Simulation summary

1. O⁻ + Ge(OH) dissociation channel of isolated GeO(OH)⁻: ωB97M-V//ωB97X-D3(BJ) (remark: not checked against measurements) energy of dissociation at 0 K 5.53 eV
2. the aqueous conversion of [In(NCS)(H2O)5]²⁺ (octahedral, singlet, ligand bound by 1 N) to [In(NCS)(H2O)6]²⁺ (pentagonal bipyramidal, singlet, ligand bound by 1 N), balanced by liquid water; ligand, in any protonation state: thiocyanate: PBE0-D3(BJ)/SMD//B3LYP-D4 with no outer waters (remark: not checked against measurements) standard ΔG at 25 °C 24.8 kJ/mol
3. the reaction Al(CH3CH(CH2)CH3)F* → AlF* + CH3CH(CH2)CH3* on Al-terminated RuAl(100): harmonic transition-state theory on rev-vdW-DF2 (remark: this method missed its lab check on barriers) log10 kf(200 °C) in s⁻¹ 5.0, log10 kf(300 °C) in s⁻¹ 6.4, log10 kf(400 °C) in s⁻¹ 7.3, log10 kb (s⁻¹ per site, unit coverages) at 300 °C 8.4
4. δ-TiN, vacancy–Pd defect pair (V_Ti–Pd_Ti), lowest-energy state along the hop path: DFT-r2SCAN (remark: a rival form or path lies close; not checked against measurements) Ω_rel 2.9 Å3
5. adsorbate-free Ru (0001) facet, O atom (in C3NiO3; bonded to C; O-C 1.14 Å) of the adsorbed product of the step Ni(CO)4 → Ni(CO)3* + CO*, surface coverage 0.99 nm⁻²: r2SCAN on r2SCAN+rVV10 geometries (remark: the product may have lower forms) atoms-in-molecules (AIM) charge on O in the ground state -1.12 e, final-state partial charge on O from Bader analysis, including the charge of the core hole -0.72 e, Bader electrons gained by the adsorbate upon core-hole creation (overestimates the charge transfer) 0.90
6. wurtzite CdSe in P63mc, As substituting for Cd (As_Cd): DD-RSH-CAM (remark: a further charge may be stable) lowest stable charge state 0.00 e
7. a-Si3N4 slab terminated by NH2 (4.3 nm⁻²) and NH (4.3 nm⁻²), reaction N-H* + HfCl4 → N-HfCl3* + HCl at a full inhibitor layer of benzenethiol (bound by PhSH + NH2* → C6H5S* + NH3; 3.4 per nm²), 1.16 nm² slab cell, gas phase at 10 Pa: transition-state theory on HSE06-D3(BJ)//r2SCAN+rVV10 (remark: not checked against measurements; its edge-sharing tetrahedra may be unusually reactive; one patch of a glass that a learned potential made; the slab has a lower form; with estimated vibrations) log10 of the net turnover frequency in s⁻¹ at 150 °C, neglecting competing reactions -15.1, log10 of the net turnover frequency in s⁻¹ at 250 °C, neglecting competing reactions -12.6, log10 of the net turnover frequency in s⁻¹ at 350 °C, neglecting competing reactions -10.9
8. amorphous In-Zn-O with In:Zn = 5:1, In atom (bonded to 5 O at 2.04 to 2.18 Å), defect-free, melt-quenched sample 1: HSE06 on r2SCAN geometries (remark: such values missed their lab check, which had only other elements; a learned potential made the glass) ¹¹⁵In C_Q -246 MHz
9. gas-phase reaction AlH2Br → AlHBr + H: r2SCAN-D4//PBE0-D3(BJ) (remark: not checked against measurements) enthalpy change for the reaction at 298 K 330.8 kJ/mol
10. SrMg in Pm-3m, after r2SCAN structural relaxation: r2SCAN + Boltzmann transport with a constant mean free path (remark: this method missed its lab check) ordinary low-field Hall coefficient RH at 295 K (negative for electrons) 1.07 ×10⁻¹⁰ m³/C
11. CO2 on the Mo/Si-terminated (110) surface of tetragonal MoSi2: detailed balance with unit sticking on optB88-vdW//rev-vdW-DF2 (remark: the same calculation in rev-vdW-DF2 missed its lab check on binding energies) log10 of the rate constant for desorption in s⁻¹ at 200 °C 6.8, log10 of the rate constant for desorption in s⁻¹ at 300 °C 8.6, log10 of the rate constant for desorption in s⁻¹ at 400 °C 9.7
12. monoclinic HfO2, As substituting for O (As_O), O site type: 4 × Hf at mean 2.20 Å, spin polarization 1 μB at q = +4 and 0 μB at q = +3: DD-r2SCAN (remark: it has rearranged away from the named sites; one charge is never the lowest (negative U); an unsure charge correction; the host also self-traps holes; such barriers missed their lab check, and real ones can be far lower) ΔEb for hole capture, q = +3 (classical, from potential energy curves along the configuration coordinate) 0.30 eV, Marcus hole-capture barrier, q = +3 0.26 eV